Simulation summary

Within HSE, Be on Al's site in α-Al2O3 (space group R-3c) (charge +1, spin 1, about C1 symmetry, nucleus: Al with 6 O at 1.83 to 1.99 Å, 1.87 Å from the atom with the most spin) is found to have an e²qQ/h of ²⁷Al of -2.23 MHz, an EFG asymmetry parameter η of 0.63, a local spin population from Voronoi analysis of -0.008 electrons, a local s-channel spin population (PAW-sphere projection) of -0.003 electrons, a local p-channel spin population (PAW-sphere projection) of -0.005 electrons and a d-projected spin magnetization within the atom's PAW sphere of -0.001 electrons.
The Ga–H complex (Ga_Al–H_i) in wurtzite AlN (charge 0, spin 1/2, about Cs symmetry, nucleus: Al with 4 N at 1.88 to 1.90 Å, 3.97 Å from the atom with the most spin) was studied in PBEsol on HSE06 geometries (remark: this charge is never the stable one), where its e²qQ/h of ²⁷Al equals 1.79 MHz and its local spin population from Voronoi analysis equals 0.012 electrons.